DFT results

At the r2SCAN level, HfTiO4 (space group P1, triclinic) (T/K = 600) shows a median mean free path of heat carriers of 16 nm, a median group velocity of heat-carrying phonons of 2.8 km/s and a median relaxation time τ of the heat carriers of 5.2 ps. At the r2SCAN+rVV10 level, Mg3HgSe4 (space group Pmn2_1, orthorhombic) shows a max. phonon frequency of 333 cm⁻¹, a frequency of the uppermost LO branch as q → 0 of 333 cm⁻¹, an average phonon wavenumber of 169 cm⁻¹, an equivalent Debye temperature for the first phonon frequency moment of 325 K, a widest gap in the phonon density of states of 97 cm⁻¹ and an E_ZPE of 31.5 meV per atom. At the r2SCAN with spin–orbit coupling level, conduction-band electrons in La3(TeO6)(BO3) (space group P6_3, hexagonal) shows a Seebeck coefficient (1e+18 cm⁻³ doping, 600 K) of -634 μV K⁻¹, a Seebeck coefficient (1e+19 cm⁻³ doping, 600 K) of -436 μV K⁻¹, a Seebeck coefficient (1e+20 cm⁻³ doping, 600 K) of -245 μV K⁻¹ and a Seebeck coefficient (1e+21 cm⁻³ doping, 600 K) of -89 μV K⁻¹. At the r2SCAN level, Ca2NiPdZn (space group Imm2, orthorhombic) shows an unscreened plasma energy ħω_pl of 4.9 eV, an RMS Fermi speed of 0.63 ×10⁶ m/s, a total density of states at EF (spin up + spin down) of 0.47 per eV per atom, an electron-phonon coupling parameter λep of 0.24, a transport e-ph coupling strength (λtr) of 0.24 and a phonon energy at which the cumulative transport electron-phonon coupling reaches half its total of 14 meV.